With DFT (r2SCAN), we obtain for ZrPS (Immm, No. 71) an E_form of -1.47 eV/atom. Calculations on MgBa3H8 (P6_3mc, No. 186) with DFT (r2SCAN) yield an E_form of -0.53 eV/atom. With r2SCAN+U+rVV10, we obtain for Cs3TiBr6 (C2/c) an E_form of -1.83 eV/atom. Experimentally, Cs3TiBr6 (phase not stated) has a formation enthalpy of -463.1 kcal/mol. With DFT (r2SCAN), we obtain for Pb4Pt (P4/nbm, No. 125) an E_form of -0.17 eV/atom. With DFT (r2SCAN), we obtain for Rb3CuO2 (P21/c) an E_form of -1.14 eV/atom. Calculations on WCsCl6 (R-3, No. 148) with r2SCAN+U+rVV10 yield an E_form of -1.37 eV/atom. Calculations on SnGaPdIrSr (P4/nmm, No. 129) with DFT (r2SCAN) yield an E_form of -0.66 eV/atom. With DFT (r2SCAN), we obtain for LaIr2Ga3 (Cmcm) an E_form of -0.75 eV/atom. With DFT (r2SCAN), we obtain for Mo3V2Ta3 (Immm, No. 71) an E_form of -0.14 eV/atom. Calculations on RuCoSrP2 (I-4m2, No. 119) with DFT (r2SCAN) yield an E_form of -0.93 eV/atom. Calculations on SnBa2S4 (P2_1/m, No. 11) with r2SCAN+rVV10 yield an E_form of -1.70 eV/atom. With DFT (r2SCAN), we obtain for AgLi3S2 (Ibam, No. 72) an E_form of -1.16 eV/atom. With DFT (r2SCAN), we obtain for UNi2Na2Se4 (P-1, No. 2) an E_form of -1.05 eV/atom. With DFT (r2SCAN), we obtain for AuCu5BaP2 (P4/mmm, No. 123) an E_form of -0.41 eV/atom. With DFT (r2SCAN), we obtain for GaV2Ta (P4/mmm, No. 123) an E_form of -0.24 eV/atom. With r2SCAN+U+rVV10, we obtain for MnGeI4 (C2/m, No. 12) an E_form of -0.58 eV/atom. With r2SCAN+U, we obtain for NbTaFeO6 (P4_2nm, No. 102) an E_form of -2.78 eV/atom. With DFT (r2SCAN), we obtain for NiSiTe (Pca2_1, No. 29) an E_form of -0.10 eV/atom. Calculations on ThY3Rb3Te8 (R-3m, No. 166) with r2SCAN+rVV10 yield an E_form of -1.60 eV/atom. With DFT (r2SCAN), we obtain for RhMnHf2 (Fm-3m, No. 225) an E_form of -0.48 eV/atom. With DFT (r2SCAN), we obtain for IrRh4Ni3 (C2/m, No. 12) an E_form of 0.03 eV/atom. Calculations on Au2La5Ge2 (Cmce, No. 64) with DFT (r2SCAN) yield an E_form of -0.84 eV/atom. With DFT (r2SCAN), we obtain for AgCu3La2As4 (P-4m2, No. 115) an E_form of -0.72 eV/atom. With DFT (r2SCAN), we obtain for Cs3Ag(SeO4)2 (P-3m1) an E_form of -1.28 eV/atom. With DFT (r2SCAN), we obtain for GaInSr3 (Cmcm, No. 63) an E_form of -0.38 eV/atom. With r2SCAN+rVV10, we obtain for Yb3CsSe4 (P6_3/mmc, No. 194) an E_form of -2.13 eV/atom. With DFT (r2SCAN), we obtain for GaK2F5 (C2/m, No. 12) an E_form of -3.07 eV/atom. Calculations on Ru2YLaSi4 (Pm, No. 6) with DFT (r2SCAN) yield an E_form of -0.89 eV/atom. Calculations on K2NpPu2S6 (C2/m) with r2SCAN+rVV10 yield an E_form of -1.93 eV/atom. Calculations on AuPrSb2 (P4/nmm, No. 129) with r2SCAN+rVV10 yield an E_form of -0.81 eV/atom. With r2SCAN+rVV10, we obtain for Rb2AgCmBr6 (Fm-3m, No. 225) an E_form of -1.70 eV/atom. Calculations on ZnRh2La2 (P4/mbm, No. 127) with DFT (r2SCAN) yield an E_form of -0.63 eV/atom.